Formula & Symmetry & Method & net magnetic moment μ [μB/atom] & expt. \\
\hline
Y$_6$FeNi & Pmc2$_1$ & PBE & 0.0 & - \\
Heusler MnRh2Sn & Fm-3m & r2SCAN+rVV10 & 1.3 & saturation moment per atom = 0.775 μB (L2_1) \\